DFT results

crystal & system & method & La-F internuclear distance [Å] \\
\hline
gaseous LaF & name: lanthanum monofluoride & ωB97X-D3(BJ) & 2.092 \\
gaseous LaF⁻ & doublet, anion of: lanthanum monofluoride & ωB97X-D3(BJ) & 2.167 \\